DFT results

Q: What does SOGGA give for tetragonal ScMg₄Se₅(100) [I4/mmm, no. 139] (slab thickness = 7.7 Å)?
A: The density of states within about 0.2 eV of the Fermi level is 0.457 states/eV per atom.

Q: What does PBEsol+D3 give for neutral interstitial hydrogen in trigonal KCsSeF₆ [P312, no. 149] (simulation box of 27 atoms)?
A: The net spin moment of the cell is 1 μB and the largest spin moment on one atom is 0.929 μB.

Q: What does vdW-DF3-opt1 give for hexagonal In₃Cu₂Au₃Pd(101̄0) [P6̄2m, no. 189] (slab thickness = 19.8 Å)?
A: The work function is 4.96 eV.

Task: estimate the r²SCAN result for a sheet of PtSSe.
Answer: lattice constant a 3.615 Å, lattice constant b 18.78 Å and height between the outermost atoms 2.840 Å

Q: What does PBEsol give for orthorhombic ZnMgCo₄Sc₂ [Amm2, no. 38]?
A: The density is 6.527 g/cm³, the mean distance to the nearest neighbour is 2.522 Å, the lattice constant a is 4.250 Å, the lattice constant b is 5.909 Å, the lattice constant c is 8.416 Å and the mean distance from Zn to its 12 nearest neighbours is 2.688 Å.

Task: estimate the HSE06 result for rhombohedral Cd₃Mg₂S₄Se(112̄0) [R3m, no. 160] (slab thickness = 4.1 Å).
Answer: mean distance to the nearest neighbour 2.422 Å, distance between the film's outermost nuclei 2.392 Å and shortest distance between two atoms 2.355 Å

Task: estimate the r²SCAN result for a neutral vacancy on the aluminum sublattice (14-fold site) in tetragonal Al₅Pt₄Rh [P4/m, no. 83] (30-atom supercell, referenced to the pure elements).
Answer: defect formation energy 1.68 eV

Q: What does PET-MAD-S 1.6 (machine-learned potential) give for monoclinic Nb₂TeSeS₂ [Pm, no. 6] (remark: doubtful: it includes the strain energy of another functional's geometry)?
A: The energy of formation is -0.98 eV/atom.

Q: What does r²SCAN give for tetragonal RhWTi₂(110) [P4/mmm, no. 123] (slab thickness = 4.4 Å)?
A: The mean distance to the nearest neighbour is 2.551 Å, the distance between the film's outermost nuclei is 2.438 Å and the shortest distance between two atoms is 2.549 Å.

Q: What does optPBE-vdW give for monoclinic Zn₅Cu₄Ba₂(100) [C2/m, no. 12] (slab thickness = 15.3 Å) (remark: doubtful: it includes the strain energy of another functional's geometry)?
A: The surface energy is 0.94 J/m2.

Task: estimate the HSE06 result for monoclinic Pt₃V [P2₁/m, no. 11].
Answer: density of states within about 0.4 eV of the Fermi level 0.523 states/eV per atom

Task: estimate the PBEsol result for orthorhombic Ni₆PdCo₅(010) [Cmmm, no. 65] (slab thickness = 10.4 Å).
Answer: density of states within about 0.2 eV of the Fermi level 1.302 states/eV per atom, spin polarisation near the Fermi level -75.97 % and largest spin moment on one atom 2.038 μB

Task: estimate the r²SCAN result for neutral nickel on the silicon site in cubic Ni₄Ca₃Si₄ [I4̄3m, no. 217] (simulation box of 33 atoms) (remark: doubtful: the average over energy may be far from the value at the Fermi level itself, and can even change the other way).
Answer: density of states within about 0.4 eV of the Fermi level 0.569 states/eV per atom

Q: What does r²SCAN give for monoclinic ZnHg₄CdS₆(010) [Cm, no. 8] (slab thickness = 12.2 Å)?
A: The ionization energy is 6.02 eV.

Task: estimate the r²SCAN result for monoclinic ZrTl₂Br₆ [C2/m, no. 12].
Answer: mean electron mass 1.59 m_e

Q: What does optB88-vdW give for tetragonal Al₄Au₃La₂Ge [P4̄m2, no. 115]?
A: The density of states within about 0.4 eV of the Fermi level is 0.416 states/eV per atom.